First-principles data

crystal & symmetry & functional & linear dichroism of the P K edge [Mb] & depth of the P K edge's first peak under the conduction band by the Bethe-Salpeter equation [eV] \\
\hline
BeGeP2 & I-42d & BSE on r2SCAN & 0.05 & -0.2 \\